Computed values

crystal, system, method, remark, 0 K thermochemical limit for the reaction [eV]
gas-phase dissociative electron attachment e⁻ + SiH2Me → SiHMe⁻ + H, -, PBE0-D3(BJ)//ωB97X-D3(BJ), not checked against measurements, 2.12
gas-phase dissociative ionization e⁻ + MoCp2(NH2)2 → MoCp2(NH2)⁺ + NH2 + 2 e⁻, -, r2SCAN-D4//ωB97X-D3(BJ), not checked against measurements, 7.19
the gas-phase dissociative ionization e⁻ + WFCl → WCl + F⁺ + 2 e⁻, -, B2GP-PLYP-D3(BJ)//ωB97X-D3(BJ), "not checked against measurements; includes a large, rough spin-orbit shift; a ground state's spin is unsure", 23.52
gas-phase dissociative electron attachment e⁻ + Ni(MeCp) → Ni + MeCp⁻, -, CCSD(T)//ωB97X-D3(BJ), not checked against measurements, 1.52
the gas-phase ion-pair formation e⁻ + Zr(NMe2)(OH)3 → Zr(NMe2)(OH)2⁺ + OH⁻ + e⁻, -, r2SCAN-D4//ωB97X-D3(BJ), not checked against measurements, 9.44
gas-phase electron-impact dissociative ionization OsH2 + e⁻ → H⁺ + OsH + 2e⁻, -, B2GP-PLYP-D3(BJ)//ωB97X-D3(BJ), not checked against measurements, 16.30
the gas-phase dissociative electron attachment e⁻ + AgBr → Ag + Br⁻, -, B2GP-PLYP-D3(BJ)//ωB97X-D3(BJ), not checked against measurements, -0.50
gas-phase dissociative ionization e⁻ + HfF(NMe2) → HfF + NMe2⁺ + 2 e⁻, -, B2GP-PLYP-D3(BJ)//ωB97X-D3(BJ), "not checked against measurements; a ground state's spin is unsure; the ion is taken intact, though it has a lower isomer", 12.83
gas-phase dissociative ionization e⁻ + Nb(NMe2)2 → Nb(NMe2) + NMe2⁺ + 2 e⁻, -, B2GP-PLYP-D3(BJ)//ωB97X-D3(BJ), "not checked against measurements; a ground state's spin is unsure; the ion is taken intact, though it has a lower isomer", 12.51
gas-phase dissociative electron attachment e⁻ + SiMe3(NEt2) → SiMe3⁻ + NEt2, -, B2GP-PLYP-D3(BJ)//ωB97X-D3(BJ), not checked against measurements, 3.25
the gas-phase dissociative ionization e⁻ + Co(MeCp)(CO) → Co(MeCp)⁺ + CO + 2 e⁻, -, PBE0-D3(BJ)//ωB97X-D3(BJ), not checked against measurements, 8.61
the gas-phase dissociative ionization e⁻ + CFCl → CCl⁺ + F + 2 e⁻, -, r2SCAN-D4//ωB97X-D3(BJ), -, 14.03
"dissociative (e,2e) reaction of gas-phase C3H6 leading to atomic H and rearranged CH3CHCH⁺", parent molecule: propene, r2SCAN-D4//ωB97X-D3(BJ), -, 11.84
the gas-phase dissociative ionization e⁻ + CFI → CI⁺ + F + 2 e⁻, -, B2GP-PLYP-D3(BJ)//ωB97X-D3(BJ), this method's mean absolute error is over its lab check's limit, 13.30
loss of neutral SH on electron ionization of gas-phase In(SH) to leave In⁺ and 2 free electrons, -, r2SCAN-D4//ωB97X-D3(BJ), not checked against measurements, 9.11
the gas-phase dissociative electron attachment e⁻ + WCl5(SMe2) → WCl5⁻ + Me2S, -, B2GP-PLYP-D3(BJ)//ωB97X-D3(BJ), not checked against measurements, -2.14